{"formula": "Si-N bond-breaking reaction in wet etching of silicon nitride by aqueous F⁻ (cluster model Si(NHSiH3)F2-NHSiH3)", "case": "3 additional explicit H₂O, etchant at 1 mol L⁻¹, associative reaction path", "xc": "ωB97M-V/C-PCM//B3LYP-D4", "remark": "this method missed its lab check; ωB97M-V's Si-N barriers are far below those from measured etch rates", "Gibbs energy barrier at 25 °C (largest rise from the reactants or any minimum reached first, even off the path) [kJ/mol]": 60.3, "log10 of the Eyring rate per bond in s⁻¹ (25 °C, 1 mol/L of etchant)": 2.2}
{"formula": "aqueous cleavage of the Si-O bond of Si(OH)-O at a bridgehead of the cage Si(OSiH2O)3SiH (a cluster model of SiO2) by F⁻", "case": "3 additional explicit H₂O, etchant at 1 mol L⁻¹, associative reaction path", "xc": "PBE0-D3(BJ)/SMD//B3LYP-D4", "remark": "this method missed its lab check", "Gibbs energy barrier at 25 °C (largest rise from the reactants or any minimum reached first) [kJ/mol]": 59.4, "log10 of the Eyring rate per bond in s⁻¹ (25 °C, 1 mol/L of etchant)": 2.4}
{"formula": "aqueous cleavage of the Si-H bond of Si(SiH3)3-H (a cluster model of silicon) by water (helped by F⁻)", "case": "3 additional explicit H₂O, etchant at 1 mol L⁻¹, associative reaction path", "xc": "LC-ωPBE-D3(BJ)/SMD//B3LYP-D4", "remark": "this method missed its lab check", "Gibbs energy barrier at 25 °C (largest rise from the reactants or any minimum reached first) [kJ/mol]": 142.4, "log10 of the Eyring rate per bond in s⁻¹ (25 °C, 1 mol/L of etchant)": -12.1}
{"formula": "aqueous cleavage of the Si-N bond of SiF-NH at a corner of the cage Si4(NH)6, whose other corners bear H (a cluster model of silicon nitride) by water", "case": "associative mechanism, in pure water, 3 extra water molecules treated explicitly", "xc": "ωB97M-V/C-PCM//B3LYP-D4", "remark": "this method missed its lab check; ωB97M-V's Si-N barriers are far below those from measured etch rates", "Gibbs energy barrier at 25 °C (largest rise from the reactants or any minimum reached first) [kJ/mol]": 89.0, "log10 of the Eyring rate per bond in s⁻¹ (25 °C, in pure water)": -2.8}
{"formula": "aqueous-phase Si–N bond cleavage by H2O, aided by ethylenediamine, in the SiN_x model cluster Si(OH)3-NHSiH3", "case": "3 additional explicit H₂O, etchant at 1 mol L⁻¹, associative reaction path", "xc": "r²SCAN-D4/SMD//B3LYP-D4", "remark": "this method missed its lab check; ωB97M-V's Si-N barriers are far below those from measured etch rates", "Gibbs energy barrier at 25 °C (largest rise from the reactants or any minimum reached first) [kJ/mol]": 59.0, "log10 of the Eyring rate per bond in s⁻¹ (25 °C, 1 mol/L of etchant)": 2.5}
{"formula": "Si-O bond breaking by F⁻(aq) in SiO2 modeled as a Si(OH)3-OSiH3 cluster", "case": "1 further explicit water, etchant at 1 mol/L, associative path", "xc": "LC-ωPBE-D3(BJ)/SMD//B3LYP-D4", "remark": "this method missed its lab check; with so few waters the separated reactants lie too high, so the etchant seems too reactive", "Gibbs energy barrier at 25 °C (largest rise from the reactants or any minimum reached first) [kJ/mol]": 45.8, "log10 of the Eyring rate per bond in s⁻¹ (25 °C, 1 mol/L of etchant)": 4.8}
{"formula": "Si–N bond rupture upon HF attack on the silicon nitride model compound Si(OH)3-NHSi(OH)3 in aqueous media", "case": "3 additional explicit H₂O, etchant at 1 mol L⁻¹, associative reaction path", "xc": "ωB97M-V/C-PCM//B3LYP-D4", "remark": "this method missed its lab check; ωB97M-V's Si-N barriers are far below those from measured etch rates", "Gibbs energy barrier at 25 °C (largest rise from the reactants or any minimum reached first) [kJ/mol]": 43.2, "log10 of the Eyring rate per bond in s⁻¹ (25 °C, 1 mol/L of etchant)": 5.2}
{"formula": "Si-O bond breaking by F⁻ (aqueous, SiO_xN_y cluster model Si(NHSiH3)2(OH)-OSiH3)", "case": "3 additional explicit H₂O, etchant at 1 mol L⁻¹, associative reaction path", "xc": "PBE0-D3(BJ)/SMD//B3LYP-D4", "remark": "this method missed its lab check", "Gibbs energy barrier at 25 °C (largest rise from the reactants or any minimum reached first) [kJ/mol]": 70.9, "log10 of the Eyring rate per bond in s⁻¹ (25 °C, 1 mol/L of etchant)": 0.4}
{"formula": "Si–N bond-breaking step in wet etching of silicon nitride by aqueous HF in the presence of H3O⁺ (SiH-NH at one corner of a Si4(NH)6 cage cluster, H at the others)", "case": "associative reaction path, 1 M etchant as a preformed complex, 3 added explicit waters", "xc": "r²SCAN-D4/SMD//B3LYP-D4", "remark": "this method missed its lab check; in ωB97M-V/SMD the path only runs downhill; ωB97M-V's Si-N barriers are far below those from measured etch rates", "Gibbs energy barrier at 25 °C (largest rise from the reactants or any minimum reached first) [kJ/mol]": 0.0, "log10 of the Eyring rate per bond in s⁻¹ (25 °C, 1 mol/L of preassociated etchant)": 12.8}
{"formula": "the aqueous oxidation of the Ge-Si bond of Ge(SiH3)(OH)2-SiH3 (a cluster model of SiGe) by H2O2 with HCl", "case": "3 further explicit waters, etchant at 1 mol/L, its parts already together, an alternative to the lowest path found, multistep oxidation", "xc": "ωB97M-V/SMD//B3LYP-D4", "remark": "this method missed its lab check; ωB97M-V's barriers for Ge and SiGe are far above those from measured etch rates", "Gibbs energy barrier at 25 °C (largest rise from the reactants or any minimum reached first) [kJ/mol]": 83.7}
{"formula": "Si–O bond cleavage in Si(OSiH3)3-OH (a cluster model of SiO2) by HF together with H3O⁺ in aqueous solution", "case": "3 additional explicit water molecules, 1 M preassociated etchant, alternative associative pathway, not the lowest path found", "xc": "ωB97M-V/C-PCM//B3LYP-D4", "remark": "this method missed its lab check", "Gibbs energy barrier at 25 °C (largest rise from the reactants or any minimum reached first) [kJ/mol]": 83.0}
{"formula": "Si–O bond cleavage by H3PO4 in the low-k organosilicate cluster model Si(OSiH3)(CH3)2-OSiH3 in aqueous solution", "case": "direct mechanism with no adduct intermediate, 3 additional explicit waters, etchant concentration 1 mol/L", "xc": "ωB97M-V/C-PCM//B3LYP-D4", "remark": "this method missed its lab check", "Gibbs energy barrier at 25 °C (largest rise from the reactants or any minimum reached first) [kJ/mol]": 99.8, "log10 of the Eyring rate per bond in s⁻¹ (25 °C, 1 mol/L of etchant)": -4.7}
{"formula": "OH⁻ attack on a GeCl(OH)2-OGeH3 cluster representing GeO2 with Ge–O bond rupture in aqueous medium", "case": "3 additional explicit H₂O, etchant at 1 mol L⁻¹, associative reaction path", "xc": "ωB97M-V/C-PCM//B3LYP-D4", "remark": "this method missed its lab check", "Gibbs energy barrier at 25 °C (largest rise from the reactants or any minimum reached first) [kJ/mol]": 64.6, "log10 of the Eyring rate per bond in s⁻¹ (25 °C, 1 mol/L of etchant)": 1.5}
{"formula": "hydrolytic cleavage of the Si–N bond in water, aided by H3PO4, at a SiH-NH vertex of the otherwise H-capped Si4(NH)6 cage used to model silicon nitride", "case": "3 additional explicit H₂O, etchant at 1 mol L⁻¹, associative reaction path", "xc": "ωB97M-V/SMD//B3LYP-D4", "remark": "this method missed its lab check; rough, as its top isn't a saddle; ωB97M-V's Si-N barriers are far below those from measured etch rates", "Gibbs energy barrier at 25 °C (largest rise from the reactants or any minimum reached first) [kJ/mol]": 16.1, "log10 of the Eyring rate per bond in s⁻¹ (25 °C, 1 mol/L of etchant)": 10.0}
{"formula": "Si-Si bond-breaking attack of HF2⁻(aq) on the Si(SiH3)(OH)F-SiH3 cluster model of silicon", "case": "explicit solvation by 3 further H2O, 1 mol dm⁻³ etchant, associative mechanism as an alternative to the lowest route found", "xc": "PBE0-D3(BJ)/SMD//B3LYP-D4", "remark": "this method missed its lab check", "Gibbs energy barrier at 25 °C (largest rise from the reactants or any minimum reached first) [kJ/mol]": 61.5}
{"formula": "neutral Si–N hydrolysis of SiF3-NHSiH3 (Si3N4 cluster model) in water", "case": "associative mechanism, in pure water, 3 extra water molecules treated explicitly", "xc": "ωB97M-V/SMD//B3LYP-D4", "remark": "this method missed its lab check; ωB97M-V's Si-N barriers are far below those from measured etch rates", "Gibbs energy barrier at 25 °C (largest rise from the reactants or any minimum reached first) [kJ/mol]": 25.3, "log10 of the Eyring rate per bond in s⁻¹ (25 °C, in pure water)": 8.4}
{"formula": "Si–H bond-breaking reaction of the model silicon cluster SiH(SiH3)2-H with OH⁻ in water", "case": "1 further explicit water, etchant at 1 mol/L, associative path", "xc": "DLPNO-CCSD(T)/CBS//B3LYP-D4 plus ωB97M-V/SMD solvation", "remark": "this method missed its lab check; with so few waters the separated reactants lie too high, so the etchant seems too reactive", "Gibbs energy barrier at 25 °C (largest rise from the reactants or any minimum reached first) [kJ/mol]": 50.6, "log10 of the Eyring rate per bond in s⁻¹ (25 °C, 1 mol/L of etchant)": 3.9}
{"formula": "reaction of HCl with Ge(OGeH3)(OH)2–OGeH3 (model compound for GeO2) that cleaves the Ge–O linkage in aqueous solution", "case": "associative reaction path, 1 M etchant as a preformed complex, 3 added explicit waters", "xc": "ωB97M-V/C-PCM//B3LYP-D4", "remark": "this method missed its lab check", "Gibbs energy barrier at 25 °C (largest rise from the reactants or any minimum reached first) [kJ/mol]": 14.9, "log10 of the Eyring rate per bond in s⁻¹ (25 °C, 1 mol/L of preassociated etchant)": 10.2}
{"formula": "aqueous reaction of water with the ZrO2 model cluster Zr(OH)2F-OZr(OH)3 that breaks the Zr–O bond", "case": "hydrolysis pathway, in pure water, 3 extra water molecules treated explicitly", "xc": "r²SCAN-D4/SMD//B3LYP-D4", "remark": "this method missed its lab check; the metal has fewer neighbors than in many solids, so may react far more easily than its film; the metal may hold too few waters; ωB97M-V's barriers on metals are below measured ones; forms with a further bridge, which can be much lower, were left out", "Gibbs energy barrier at 25 °C (largest rise from the reactants or any minimum reached first) [kJ/mol]": 48.3, "log10 of the Eyring rate per bond in s⁻¹ (25 °C, in pure water)": 4.3}
{"formula": "aqueous cleavage of the Ge-Si bond of Ge(OSiH3)2(SiH3)-SiH3 (a cluster model of SiGe under its native oxide) by F⁻", "case": "3 additional explicit H₂O, etchant at 1 mol L⁻¹, associative reaction path", "xc": "PBE0-D3(BJ)/SMD//B3LYP-D4", "remark": "this method missed its lab check; B3LYP-D4 and ωB97M-V disagree, so the saddle may be misplaced; ωB97M-V's barriers for Ge and SiGe are far above those from measured etch rates", "Gibbs energy barrier at 25 °C (largest rise from the reactants or any minimum reached first) [kJ/mol]": 141.0, "log10 of the Eyring rate per bond in s⁻¹ (25 °C, 1 mol/L of etchant)": -11.9}
{"formula": "HF-induced Si–N bond scission at the Si(OH)2-NH unit of the silicon nitride model ring Si(OH)2NH(SiH2NH)2 in water", "case": "3 additional explicit H₂O, etchant at 1 mol L⁻¹, associative reaction path", "xc": "r²SCAN-D4/SMD//B3LYP-D4", "remark": "this method missed its lab check; ωB97M-V's Si-N barriers are far below those from measured etch rates", "Gibbs energy barrier at 25 °C (largest rise from the reactants or any minimum reached first) [kJ/mol]": 36.0, "log10 of the Eyring rate per bond in s⁻¹ (25 °C, 1 mol/L of etchant)": 6.5}
{"formula": "reaction [Al(OH)3–NH2]⁻(aq) + HF2⁻(aq) (Al–N cleavage, cluster model of AlN in base)", "case": "3 additional explicit H₂O, etchant at 1 mol L⁻¹, path starting with binding of the new group at the metal center", "xc": "r²SCAN-D4/SMD//B3LYP-D4", "remark": "this method missed its lab check; continuum solvation is poor at so high a charge; the metal has fewer neighbors than in many solids, so may react far more easily than its film; the metal may hold too few waters; ωB97M-V's barriers on metals are below measured ones", "Gibbs energy barrier at 25 °C (largest rise from the reactants or any minimum reached first) [kJ/mol]": 13.5, "log10 of the Eyring rate per bond in s⁻¹ (25 °C, 1 mol/L of etchant)": 10.4}
{"formula": "aqueous cleavage of the Hf-O bond of Hf(OH)3-OTi(OH)3 (a cluster model of doped or mixed HfO2) by HF", "case": "3 additional explicit H₂O, etchant at 1 mol L⁻¹, path starting with binding of the new group at the metal center", "xc": "ωB97M-V/SMD//B3LYP-D4", "remark": "this method missed its lab check; the metal has fewer neighbors than in many solids, so may react far more easily than its film; the metal may hold too few waters; ωB97M-V's barriers on metals are below measured ones; forms with a further bridge, which can be much lower, were left out", "Gibbs energy barrier at 25 °C (largest rise from the reactants or any minimum reached first) [kJ/mol]": 70.0, "log10 of the Eyring rate per bond in s⁻¹ (25 °C, 1 mol/L of etchant)": 0.5}
{"formula": "silicon nitride wet-etch step in which aqueous HF with H3PO4 breaks the Si-N bond of the model cluster SiF3-N(SiH3)2", "case": "associative reaction path, 1 M etchant as a preformed complex, 3 added explicit waters", "xc": "ωB97M-V/C-PCM//B3LYP-D4", "remark": "this method missed its lab check; ωB97M-V's Si-N barriers are far below those from measured etch rates", "Gibbs energy barrier at 25 °C (largest rise from the reactants or any minimum reached first, even off the path) [kJ/mol]": 43.0, "log10 of the Eyring rate per bond in s⁻¹ (25 °C, 1 mol/L of preassociated etchant)": 5.3}
{"formula": "Si–N bond cleavage in Si(OH)3-NH2 (a silicon nitride cluster model) by OH⁻ with N(CH3)4⁺ in aqueous solution", "case": "3 additional explicit water molecules, 1 M preassociated etchant, alternative associative pathway, not the lowest path found", "xc": "r²SCAN-D4/SMD//B3LYP-D4", "remark": "this method missed its lab check; ωB97M-V's Si-N barriers are far below those from measured etch rates", "Gibbs energy barrier at 25 °C (largest rise from the reactants or any minimum reached first) [kJ/mol]": 54.7}
{"formula": "aqueous cleavage of the Si-H bond of SiH(SiH3)2-H (a cluster model of silicon) by HF with H3O⁺", "case": "3 extra explicit H2O, [preassociated etchant] = 1 M, direct route, no adduct", "xc": "ωB97M-V/C-PCM//B3LYP-D4", "remark": "this method missed its lab check", "Gibbs energy barrier at 25 °C (largest rise from the reactants or any minimum reached first) [kJ/mol]": 112.0, "log10 of the Eyring rate per bond in s⁻¹ (25 °C, 1 mol/L of preassociated etchant)": -6.8}
{"formula": "neutral Si–N hydrolysis of Si(OH)3-NH2 (Si3N4 cluster model) in water", "case": "microsolvated by 3 additional waters, in pure water, associative channel, not the lowest located", "xc": "ωB97M-V/C-PCM//B3LYP-D4", "remark": "this method missed its lab check; ωB97M-V's Si-N barriers are far below those from measured etch rates", "Gibbs energy barrier at 25 °C (largest rise from the reactants or any minimum reached first) [kJ/mol]": 61.8}
{"formula": "reaction of HCl with GeH2(SiH3)–SiH3 (model compound for SiGe) that cleaves the Ge–Si linkage in aqueous solution", "case": "3 extra explicit H2O, [preassociated etchant] = 1 M, direct route, no adduct", "xc": "LC-ωPBE-D3(BJ)/SMD//B3LYP-D4", "remark": "this method missed its lab check; ωB97M-V's barriers for Ge and SiGe are far above those from measured etch rates", "Gibbs energy barrier at 25 °C (largest rise from the reactants or any minimum reached first) [kJ/mol]": 159.1, "log10 of the Eyring rate per bond in s⁻¹ (25 °C, 1 mol/L of preassociated etchant)": -15.1}
{"formula": "Si-N bond-breaking reaction in wet etching of silicon nitride by aqueous F⁻ (cluster model Si(NHSiH3)2(NH2)-NHSiH3)", "case": "3 additional explicit H₂O, etchant at 1 mol L⁻¹, associative reaction path", "xc": "ωB97M-V/C-PCM//B3LYP-D4", "remark": "this method missed its lab check; ωB97M-V's Si-N barriers are far below those from measured etch rates", "Gibbs energy barrier at 25 °C (largest rise from the reactants or any minimum reached first) [kJ/mol]": 80.3, "log10 of the Eyring rate per bond in s⁻¹ (25 °C, 1 mol/L of etchant)": -1.3}
{"formula": "aqueous cleavage of the Ti-N bond of Ti(NH2)3-NHTi(NH2)3 (a cluster model of a nitrogen-rich nitride of Ti) by water", "case": "hydrolysis pathway, in pure water, 3 extra water molecules treated explicitly", "xc": "ωB97M-V/SMD//B3LYP-D4", "remark": "this method missed its lab check; the metal has fewer neighbors than in many solids, so may react far more easily than its film; the metal may hold too few waters; ωB97M-V's barriers on metals are below measured ones; forms with a further bridge, which can be much lower, were left out", "Gibbs energy barrier at 25 °C (largest rise from the reactants or any minimum reached first) [kJ/mol]": 32.8, "log10 of the Eyring rate per bond in s⁻¹ (25 °C, in pure water)": 7.0}
{"formula": "aqueous cleavage of the Ge-O bond of Ge(OH)3-OSiH3 (a cluster model of SiGe's oxide) by two HF", "case": "associative reaction path, 1 M etchant as a preformed complex, 3 added explicit waters", "xc": "ωB97M-V/C-PCM//B3LYP-D4", "remark": "this method missed its lab check", "Gibbs energy barrier at 25 °C (largest rise from the reactants or any minimum reached first) [kJ/mol]": 46.1, "log10 of the Eyring rate per bond in s⁻¹ (25 °C, 1 mol/L of preassociated etchant)": 4.7}
{"formula": "H3PO4-induced Si–O scission of Si(OSiH3)2(NH2)-OSiH3 (SiON cluster model) in water", "case": "explicit solvation by 3 further H2O, 1 mol dm⁻³ etchant, associative mechanism as an alternative to the lowest route found", "xc": "PBE0-D3(BJ)/SMD//B3LYP-D4", "remark": "this method missed its lab check", "Gibbs energy barrier at 25 °C (largest rise from the reactants or any minimum reached first) [kJ/mol]": 55.0}